When MoNbCSn [P-3m1] is calculated with PET-MAD-S 1.6 (machine-learned potential) (remark: without LO-TO splitting), the top zone-centre optical mode is 568 cm⁻¹.

We ran MACE-MPA-0 (machine-learned potential) on RbK2LaBr6 [R3] and found that its enthalpy of formation is -2.03 eV/atom.